Simulation summary

Compound; Case; Functional; Remark; Binding energy to the wall (positive if they attract) [eV]
Ta in place of Hf paired with N in place of O at the 180° domain wall on (010) in polar orthorhombic (Pca21) Hf0.5Zr0.5O2; tetragonal pattern maintained, in-register polar layers, cation planes alternating along the c axis, defect charge 0, sites (0, 0, 0) and (0.25, -0.25, 0.25) in nonpolar parent coordinates, O site with CN = 3, DW area per defect 53 Å²; LDA on r²SCAN+rVV10 geometries; "not checked against measurements; the wall slides freely from some places"; 0.150